When Hf$_{0.5}$Zr$_{0.5}$O$_{2}$ in the tetragonal P42/nmc structure with Sc replacing 6.25% of the cations, charge-balanced by vacancies on 1.56% of the O sites (zero external stress, random alloy modelled by one Hf$_{15}$Zr$_{15}$Sc$_{2}$O$_{63}$ SQS) is calculated with DFT (LDA) (remark: not checked against measurements), the mean optical permittivity is 5.38. When the reaction of Rh(acac)3* with O* on Rh(111) to give Rh(CH$_{3}$C(O)CHC(CH$_{2}$)O)(acac)2* and OH* (acac: acetylacetonate) is calculated with r2SCAN+rVV10//rev-vdW-DF2 (remark: this method puts whole depositions too far uphill; the slab's lower magnetic state isn't used), the reaction energy (each species adsorbed separately) is -1.26 eV. We ran DFT (r2SCAN) on a fluorine interstitial defect (F$_{\mathrm{i}}$) in alpha-GaN (remark: a lower state may be missing) and found that its unpaired electrons (charge +1) is 0.0, its unpaired electrons (charge 0) is 1 and its unpaired electrons (charge -1) is 0.0. When P21/c-phase ZrO$_{2}$ with 6.25% of cation sites Gd, 6.25% of cation sites Sc and 3.12% of O sites vacant to compensate charge (zero external stress, random alloy modelled by one Zr$_{28}$Gd$_{2}$Sc$_{2}$O$_{62}$ SQS) is calculated with DFT-PBEsol (remark: not checked against measurements; a more distorted form of the stress-free polar phase is lower), the energy relative to the polar Pca21 phase is -39.5 meV per formula unit. When an N atom (bonded to 2 C and Hf) of intact adsorbed Hf(NMe2)4 on bare Ru(0001) (coverage 0.99 per nm²) is calculated with RPBE ΔSCF on r2SCAN+rVV10 geometries (remark: its lab check passed, but had no case like this; the hole is probably overscreened in this small cell; a charge-transfer final state, so the main line may lie higher), the core-level N 1s binding energy (from the Fermi level, calibrated to one measured line) is 398.01 eV. When a Zn atom (bonded to 3 O; to 4 O without the defect; 3.23 Å from the defect) at an O vacancy holding one H (charge +1; as H on metal; the missing O was bonded to 2 In and 1 Ga; nearest metals In at 2.0 Å, In at 2.2 Å, Ga at 2.9 Å, Ga at 3.1 Å and Zn at 3.2 Å) in underdense amorphous InGaZnO$_{4}$ of density 5.53 g/cm³ is calculated with HSE06 on r2SCAN geometries (remark: such values missed their lab check; a learned potential made the glass), the quadrupole coupling C_Q of ⁶⁷Zn is 50.0 MHz. When (cyclopentadienyl)tris(dimethylamido)hafnium adsorbed on a full inhibitor layer of bis(dimethylamino)dimethylsilane (bound by SiMe2(NMe2)2 + H* → SiC4H12N* + C2H7N; 1.7 per nm²) on a-HfO$_{2}$ with a surface OH coverage of 6.7 per nm² (1.19 nm² slab cell, gas phase at 10 Pa) is calculated with transition-state theory on r2SCAN+rVV10 (remark: not checked against measurements; one patch of a glass that a learned potential made; with estimated vibrations), the log10 of the equilibrium fractional coverage by the intact molecule, ignoring reactions (250 °C) is -8.5. We ran rev-vdW-DF2 on the band of the bend of GeH bonded to Ge and two Si (2 modes per cell) at the reacting site before the step Cl* + H* → HCl(g) (at two bonded surface atoms (Ge-Cl and Ge-H)) on otherwise hydrogen-terminated Si(110) surface (slab model with a cell area of 1.3 nm²) (remark: not checked against measurements) and found that its infrared intensity (per cell, field normal to the surface) is 1.2 km/mol. We ran r2SCAN + defect scattering theory on cadmium at a substitutional site (CdW) in W [Im$\bar{3}$m] (remark: spin-orbit coupling would change it) and found that its residual resistivity in the dilute limit is 9.02 μΩ cm per at.%. When an O atom (bonded to 1 Si at 1.66 Å and 2 Mo at 2.11 to 2.29 Å; 1.7 Å into the amorphous SiO2 from the electrode's outer plane) in a stack of metal-insulator-metal stack (amorphous SiO$_{2}$, Mo(110) electrodes, O excess of 1.8 atoms/nm²) is calculated with PBEsol ΔSCF on r2SCAN geometries (remark: atoms' shifts narrowly missed their lab check; one small model of the interface; the stack has a lower, rebuilt form; the oxide's binding energies are probably too high), the core-level O 1s binding energy (from the Fermi level, calibrated to one measured line) is 530.68 eV. When the band of the antisymmetric C-H stretch of CH3 bonded to Si (6 modes per cell) at the reacting site after the step O-H* + SiMe3(NMe2) → O-SiMe3* + HNMe2 on hydroxyl-terminated α-Al$_{2}$O$_{3}$(0001) (15.3 μ-OH/nm²) (slab model with a cell area of 1.4 nm²) is calculated with r2SCAN+rVV10 (remark: the product may have lower forms), the mean length of the stretching bonds is 1.094 Å and the Cartesian force constant between the bond's two atoms (along the bond) is 30.0 eV/Å². When a C atom (bonded to 3 H and C; 3.4 Å above the adsorbate-free surface's top heavy atom) of intact adsorbed AlEt3 on clean C54-TiSi$_{2}$(001) (coverage = 0.64/nm2) is calculated with r2SCAN ΔSCF on r2SCAN+rVV10 geometries (remark: not checked against measurements; the thin slab distorts; the surface is metastable, as it has a lower form), the core-level C 1s binding-energy shift (relative to C bonded to 3 H and C in gaseous AlEt3, after adding the adsorbate-free surface's work function) is -1.51 eV, the initial-state part of the C 1s shift (relative to C bonded to 3 H and C in gaseous AlEt3, after adding the adsorbate-free surface's work function) is 0.45 eV and the final-state (screening) part of the C 1s shift (relative to C bonded to 3 H and C in gaseous AlEt3, after adding the adsorbate-free surface's work function) is -1.96 eV.